{"compound": "WSnO₅", "space_group": "Pmc2₁", "system": "-2% strain applied along the [001] axis", "method": "DFT-r2SCAN", "softest optical mode frequency at q = 0 (negative if unstable) [cm⁻¹]": 37.86, "mean electronic dielectric constant ε∞": 3.626, "long-wavelength index of refraction (isotropic average)": 1.904}
{"compound": "VHfO₄", "space_group": "P4̄m2", "method": "MACE-MPA-0 (machine-learned potential)", "softest optical mode frequency at q = 0 (negative if unstable) [cm⁻¹]": -170.8}
{"compound": "α-MoSi2", "space_group": "I4/mmm", "method": "DFT-PBE", "softest optical mode frequency at q = 0 (negative if unstable) [cm⁻¹]": 264.8}
{"compound": "ordered Si₀.₅Ge₀.₅", "space_group": "P3̄m1", "system": "-4.5% axial strain along [0001] at fixed cross-section", "method": "Tersoff (force field)", "softest optical mode frequency at q = 0 (negative if unstable) [cm⁻¹]": 78.39}
{"compound": "SrAs₂O₆", "space_group": "P3̄1m", "method": "DFT (LDA)", "softest optical mode frequency at q = 0 (negative if unstable) [cm⁻¹]": 135.2}
{"compound": "SnGe₂SiO₈", "space_group": "P2/m", "method": "rigid-ion Morse (force field)", "softest optical mode frequency at q = 0 (negative if unstable) [cm⁻¹]": -118.1}
{"compound": "MoP", "space_group": "P6̄m2", "system": "+2% biaxial strain in (101̄0), no Poisson relaxation", "method": "DFT-PBE", "softest optical mode frequency at q = 0 (negative if unstable) [cm⁻¹]": 358.5}
{"compound": "InBSb2", "space_group": "P3m1", "method": "DFT-PBEsol", "softest optical mode frequency at q = 0 (negative if unstable) [cm⁻¹]": 25.81}
{"compound": "GaInPAs", "space_group": "R3m", "system": "ε_biax = +1.5% in the (0001) plane", "method": "GFN1-xTB (tight binding)", "softest optical mode frequency at q = 0 (negative if unstable) [cm⁻¹]": 37.98}
{"compound": "In2GaAlO4", "space_group": "P-3m1", "method": "DFT-PBEsol", "softest optical mode frequency at q = 0 (negative if unstable) [cm⁻¹]": 43.95}
{"compound": "Ga2PAs", "space_group": "P-4m2", "method": "DFT-PBE", "softest optical mode frequency at q = 0 (negative if unstable) [cm⁻¹]": 69.09}
{"compound": "H₂ZnSiO₄", "space_group": "Pm", "method": "MACE-MPA-0 (machine-learned potential)", "softest optical mode frequency at q = 0 (negative if unstable) [cm⁻¹]": 143.3}
{"compound": "ordered Sn₀.₅Ge₀.₅C₂", "space_group": "P3m1", "method": "PET-MAD-S 1.6 (machine-learned potential)", "softest optical mode frequency at q = 0 (negative if unstable) [cm⁻¹]": 104.2}
{"compound": "CdK₄AsP", "space_group": "R3m", "method": "DFT-r2SCAN", "softest optical mode frequency at q = 0 (negative if unstable) [cm⁻¹]": 44.44}
{"compound": "PbSi₃C₄", "space_group": "P3m1", "method": "GFN1-xTB (tight binding)", "softest optical mode frequency at q = 0 (negative if unstable) [cm⁻¹]": 88.75}
{"compound": "ordered Sn₀.₂₅Si₀.₇₅O₂", "space_group": "Immm", "method": "MACE-MPA-0 (machine-learned potential)", "softest optical mode frequency at q = 0 (negative if unstable) [cm⁻¹]": 26.76}
{"compound": "ScGa2AlO6", "space_group": "R3", "method": "DFT-PBEsol", "softest optical mode frequency at q = 0 (negative if unstable) [cm⁻¹]": 184.4, "mean electronic dielectric constant ε∞": 4.255, "long-wavelength index of refraction (isotropic average)": 2.063, "birefringence n∥ − n⊥ relative to the optic axis": -0.051}
{"compound": "Al₂NiLi", "space_group": "Fm3̄m", "system": "under 2 GPa pressure", "method": "DFT (LDA)", "softest optical mode frequency at q = 0 (negative if unstable) [cm⁻¹]": 235.2}
{"compound": "PtFeSb", "space_group": "P6̄2m", "method": "SevenNet-l3i5 (machine-learned potential)", "softest optical mode frequency at q = 0 (negative if unstable) [cm⁻¹]": -31.77}
{"compound": "open-framework Si (Si24)", "space_group": "Cmcm", "system": "-2.25% biaxial strain in (001), no Poisson relaxation", "method": "PET-OMat-S (machine-learned potential)", "softest optical mode frequency at q = 0 (negative if unstable) [cm⁻¹]": 51.80}
{"compound": "CuSc₂S₄", "space_group": "I4/mmm", "method": "SevenNet-0 (machine-learned potential)", "softest optical mode frequency at q = 0 (negative if unstable) [cm⁻¹]": -145.2}
{"compound": "cubic diamond (C)", "system": "-3% axial strain along [001] at fixed cross-section", "method": "non-SCC DFTB (tight binding)", "softest optical mode frequency at q = 0 (negative if unstable) [cm⁻¹]": 1426}
{"compound": "ordered Hf₀.₅Ti₀.₅N", "space_group": "P6̄m2", "method": "PET-MAD-S 1.6 (machine-learned potential)", "softest optical mode frequency at q = 0 (negative if unstable) [cm⁻¹]": 197.7}
{"compound": "ZrTiO4", "space_group": "I-4m2", "method": "DFT-PBE", "softest optical mode frequency at q = 0 (negative if unstable) [cm⁻¹]": -168.6, "mean electronic dielectric constant ε∞": 5.591}
{"compound": "ordered AlP₀.₇₅As₀.₂₅", "space_group": "Amm2", "method": "PET-OMat-S (machine-learned potential)", "softest optical mode frequency at q = 0 (negative if unstable) [cm⁻¹]": 81.55}
{"compound": "K₂SbNbO₆", "space_group": "Fm3̄m", "method": "SevenNet-l3i5 (machine-learned potential)", "softest optical mode frequency at q = 0 (negative if unstable) [cm⁻¹]": 130.6}
{"compound": "ordered Hg₀.₅Zn₀.₅Se", "space_group": "P3m1", "method": "PET-OMat-S (machine-learned potential)", "softest optical mode frequency at q = 0 (negative if unstable) [cm⁻¹]": 32.68}
{"compound": "La₂NP", "space_group": "R3̄m", "system": "+1% biaxial strain in (0001), no Poisson relaxation", "method": "DFT-PBE", "softest optical mode frequency at q = 0 (negative if unstable) [cm⁻¹]": -124.6}
{"compound": "wurtzite ZnSe", "system": "ε_biax = +2% in the (0001) plane", "method": "DFT-PBE", "softest optical mode frequency at q = 0 (negative if unstable) [cm⁻¹]": 49.33}
{"compound": "Pt₅RuGeSi₅", "space_group": "Pm", "method": "PET-OMat-S (machine-learned potential)", "softest optical mode frequency at q = 0 (negative if unstable) [cm⁻¹]": 51.02}
{"compound": "Zn4SSeTe2", "space_group": "P3m1", "method": "Stillinger-Weber (force field)", "softest optical mode frequency at q = 0 (negative if unstable) [cm⁻¹]": 48.80}
{"compound": "Al₂Ga₂SbAs₃", "space_group": "R3m", "method": "PET-MAD-S 1.6 (machine-learned potential)", "softest optical mode frequency at q = 0 (negative if unstable) [cm⁻¹]": 48.60}